DFT results

Sc2Pt3IrGe4 in C222, orthorhombic, substitutional Sn impurity at the Ge site (site 1 of 3), 1 out of 12 by r²SCAN => substitution energy 0.25 eV
PbSnSTe in P-1, As substituting for Te (next to 4 Pb and 2 Sn), 1 in 8 by r²SCAN-L (remark: doubtful: it includes the strain energy of another functional's geometry) => substitution energy 0.81 eV
Pt7Cu in Fm-3m, cubic, substitutional Ag impurity at the Cu site, 1 out of 4 by GGA-PBEsol => substitution energy 0.47 eV
ordered Hf0.25Zr0.5Ti0.25Se2 in P3m1, trigonal, substitutional Cl impurity at the Se site (site 7 of 8), 1 out of 32 by rev-vdW-DF2 (remark: doubtful: it includes the strain energy of another functional's geometry) => substitution energy -0.58 eV
Y2Pd5Si2 in P4/mmm, tetragonal, substitutional Sn impurity at the Si site, 1 out of 8 by r²SCAN => substitution energy 1.21 eV
La6SbBi5 in C2/m, monoclinic, substitutional Sn impurity at the Bi site (site 1 of 3), 1 out of 15 by GGA-PBEsol => substitution energy 1.03 eV
CdGa4Sb4Se in Cm, monoclinic, substitutional Te impurity at the Sb site (site 2 of 4), 1 out of 12 by r²SCAN (remark: doubtful) => substitution energy 0.43 eV
cotunnite HfO2, substitutional Ti impurity at the Hf site, 1 out of 16 by r²SCAN+D3(BJ)-ATM => substitution energy 2.01 eV
CuPt-type PdAg, substitutional Cu impurity at the Pd site, 1 out of 16 by GGA-PBEsol => substitution energy 0.20 eV
Ge5Si in P-1, triclinic, substitutional Ga impurity at the Ge site (site 5 of 5), 1 out of 20 by MACE-MPA-0 (machine-learned potential) => substitution energy 0.12 eV
MnAl in P4/mmm, tetragonal, substitutional Au impurity at the Al site, 1 out of 16 by SOGGA (remark: doubtful: it includes the strain energy of another functional's geometry) => substitution energy 0.80 eV
Ni8AgCu4Sn3 in Pmmm, orthorhombic, substitutional Cd impurity at the Sn site (site 1 of 2), 1 out of 6 by MACE-MPA-0 (machine-learned potential) => substitution energy 0.92 eV
La2Co5B4 in Fmmm, orthorhombic, substitutional Rh impurity at the Co site (site 2 of 3), 1 out of 15 by GGA-PBEsol => substitution energy -0.37 eV
MoNi5 in Cmmm, orthorhombic, substitutional Fe impurity at the Ni site (site 3 of 3), 1 out of 30 by r²SCAN+rVV10 (remark: doubtful: it includes the strain energy of another functional's geometry) => substitution energy 0.19 eV
Zr3GeO8 in I-42m, tetragonal, substitutional Re impurity at the Zr site (4-fold site), 1 out of 12 by SevenNet-0 (machine-learned potential) => substitution energy 6.78 eV
CrSnO2 in P63/mmc, Al substituting for Cr, 1 in 8 by r²SCAN+rVV10 => substitution energy -1.88 eV
CdCN2 in R-3m, Al substituting for Cd, 1 in 8 by LDA (remark: doubtful: it includes the strain energy of another functional's geometry) => substitution energy -1.85 eV
ordered In0.75Al0.25Sb in I-42m, tetragonal, substitutional Ga impurity at the In site (site 2 of 2), 1 out of 12 by HSE => substitution energy 0.02 eV
Mg2SiO4 in P-3m1, trigonal, substitutional Mo impurity at the Si site, 1 out of 6 by HSE => substitution energy 4.94 eV
ordered In0.5Ga0.5Se in Pmm2, orthorhombic, substitutional Pb impurity at the Ga site (site 2 of 2), 1 out of 8 by TM (remark: doubtful: it includes the strain energy of another functional's geometry) => substitution energy 1.41 eV
K2TaRuO6 in Fm-3m, Mo substituting for Ta, 1 in 4 by SCAN (remark: not the ground state; doubtful: it includes the strain energy of another functional's geometry) => substitution energy 2.39 eV
Cs3MoO3F3 in R3, rhombohedral, substitutional Ta impurity at the Mo site, 1 out of 4 by TM (remark: doubtful: it includes the strain energy of another functional's geometry) => substitution energy -0.54 eV
rhombohedral LaAlO3, substitutional Nb impurity at the La site, 1 out of 8 by r²SCAN (remark: doubtful: it includes the strain energy of another functional's geometry) => substitution energy 6.51 eV
Mn2FeMoO6 in R3, rhombohedral, substitutional P impurity at the O site (site 1 of 2), 1 out of 24 by r²SCAN (remark: doubtful: the cell isn't fully relaxed) => substitution energy 4.69 eV